With DFT-HSE06, we obtain for vanadium at the silicon position in sinoite (disilicon dinitride oxide) (total magnetization (μB): 2 for q = -1, 3 for q = -2) a configuration coordinate displacement ΔQ for the -1/-2 transition of 2.13 amu^½ Å and a largest atomic displacement between the -1 and -2 charge states of 0.33 angstrom.

Calculations on C on Al's site next to a vacancy of O in α-Al2O3 (R-3c) (net spin 0 μB at charge +1 and 1 μB at charge 0, in a metastable form at charge +1) with DFT-r2SCAN (remark: it has rearranged away from the named sites; one charge is never the lowest (negative U)) yield a configuration coordinate displacement ΔQ for the +1/0 transition of 1.59 amu^½ Å and a largest atomic displacement between the +1 and 0 charge states of 0.17 angstrom.

Calculations on V_O near the SiO₂/GaN(11̄00) interface (layer: amorphous SiO₂, distance from interface 1: 2.3 Å, bonded atoms: 2 Si) with DFT-HSE06 (remark: one site in one model; a metastable level; this method missed its lab check; includes rebonding) yield a configuration coordinate displacement ΔQ for the +1/0 transition of 10.5 amu^½ Å.

With DFT-HSE06, we obtain for O_i near the SiO₂/4H-SiC interface, polar (0001) and (000-1) faces (depth 0.6 Å in the amorphous SiO₂ from interface 2 with the C-face (0001̄) 4H-SiC, bonds to 2 Si when charged 0, to 2 Si when charged -2) (remark: one site in one model; includes a wider rearrangement of the stack; its rebonding leaves an atom further out short of a bond; the defect moves or rebonds away from this site; not converged with the cell's size; this method missed its lab check; includes rebonding) a configuration coordinate displacement ΔQ for the 0/-2 transition of 8.3 amu^½ Å.

With HISS, we obtain for a phosphorus–vacancy defect pair (P_N–Vac_N) in gallium mononitride (total magnetization (μB): 1 for q = +2, 0 for q = +1) (remark: one charge is never the lowest (negative U)) a configuration coordinate displacement ΔQ for the +2/+1 transition of 3.43 amu^½ Å and a largest atomic displacement between the +2 and +1 charge states of 0.25 angstrom.

With DFT-HSE06, we obtain for Au on Si's site next to interstitial vanadium (V, which isn't a vacancy) in diamond cubic Si (Fd-3m) (net spin 1 μB at charge +1 and 2 μB at charge 0) (remark: may be a broken-symmetry spin state) a configuration coordinate displacement ΔQ for the +1/0 transition of 1.53 amu^½ Å and a largest atomic displacement between the +1 and 0 charge states of 0.08 angstrom.

With HISS, we obtain for nitrogen at the oxygen position (N_O) in hafnium dioxide (Pca2₁) (O site, CN = 3 (Hf), d_avg = 2.10 Å, M = 1 μB (q = +4), 0 μB (q = +3)) (remark: it has rearranged away from the named sites; one charge is never the lowest (negative U)) a configuration coordinate displacement ΔQ for the +4/+3 transition of 2.97 amu^½ Å and a largest atomic displacement between the +4 and +3 charge states of 0.18 angstrom.

Calculations on V_As near the Al₂O₃/In₀.₅Ga₀.₅As(110) interface (at 5.0 Å into In₀.₅Ga₀.₅As off interface 1, the In₀.₅Ga₀.₅As (110) upper face bordering Al₂O₃, with bonds to 2 Ga and 2 In) with DFT-HSE06 (remark: one site in one model; a metastable level; includes a wider rearrangement of the stack; this method missed its lab check; includes rebonding) yield a configuration coordinate displacement ΔQ for the 0/-1 transition of 14.7 amu^½ Å.

Calculations on carbon at the oxygen position (C_O) in hexagonal lanthanum(III) oxide (total spin moment of 1 μB in the +3 charge state and 2 μB in the +2 charge state, with a metastable structure in the +3 charge state) with DD-r2SCAN (remark: one charge is never the lowest (negative U)) yield a configuration coordinate displacement ΔQ for the +3/+2 transition of 3.18 amu^½ Å and a largest atomic displacement between the +3 and +2 charge states of 0.15 angstrom.

With DD-r2SCAN, we obtain for a carbon–fluorine defect pair (C_Si–Fᵢ) in alpha-quartz silicon(IV) oxide (total magnetization (μB): 1 for q = -2, 0 for q = -3) (remark: it has rearranged away from the named sites; the pair isn't bound at some charges; an unsure charge correction) a configuration coordinate displacement ΔQ for the -2/-3 transition of 15.37 amu^½ Å and a largest atomic displacement between the -2 and -3 charge states of 1.72 angstrom.

Calculations on carbon at the aluminum position (C_Al) in aluminium nitride (total magnetization (μB): 1 for q = 0, 0 for q = -1) with DFT-r2SCAN yield a configuration coordinate displacement ΔQ for the 0/-1 transition of 1.92 amu^½ Å and a largest atomic displacement between the 0 and -1 charge states of 0.37 angstrom.

Calculations on Ni on Ti's site in rutile TiO2 (P42/mnm) (net spin 1 μB at charge -1 and 2 μB at charge -2) with DFT-HSE06 (remark: depends on the cell's size) yield a configuration coordinate displacement ΔQ for the -1/-2 transition of 2.70 amu^½ Å and a largest atomic displacement between the -1 and -2 charge states of 0.15 angstrom.